Within DFT-LDA, a (0001) slab of rhombohedral yttrium oxyfluoride (6.3 Å film) is found to have an ionization energy of 6.70 eV.
The (11-20) surface of Al5PAs3Sb (R3m) (4.0 Å film) was studied in PBE+D3(BJ), where its ionization energy equals 5.61 eV.
A (112̄0) slab of A-type yttria (P3̄m1, No. 164) (11.0 Å film) was studied in revPBE, where its ionization energy equals 4.16 eV.
A (100) slab of BaSrHf₂O₆ (I4̄2m, No. 121) (11.6 Å film) was studied in DFT (PBE), where its ionization energy equals 5.79 eV.
Within DFT (PBEsol), the (11-20) surface of ScInAlN3 (P3m1) (6.2 Å film) is found to have an ionization energy of 4.47 eV.
A sheet of MgSn3O4 (I4mm) (1 layer) was studied in PBE+D3(BJ) (remark: doubtful), where its ionization energy equals 4.54 eV.
The (11-20) surface of Ga2AlAs3 (P3m1) (6.1 Å film) was studied in HSE06@PBE, where its ionization energy equals 5.53 eV.
A 2D form of BiSbSeTe₂ (R3m, No. 160) (2 layers) was studied in revPBE+D3(BJ) (remark: doubtful), where its ionization energy equals 4.96 eV.
A (101̄0) slab of greenockite (cadmium sulphide) (14.3 Å film) was studied in hybrid DFT (HSE06), where its ionization energy equals 6.53 eV. Measurements on CdS (P63mc) find an ionisation energy of 7.21 eV.
The (0001) surface of beta-Si3N4 (P63/m) (4.4 Å film) was studied in PW91, where its ionization energy equals 5.88 eV.
A (112̄0) slab of Al₃AsSb₂ (P3m1, No. 156) (6.4 Å film) was studied in DFT (PBEsol), where its ionization energy equals 5.07 eV.
Within HSE06@PBE, the (001) surface of rock-salt CaSe (Fm-3m) (8.8 Å film) is found to have an ionization energy of 5.33 eV.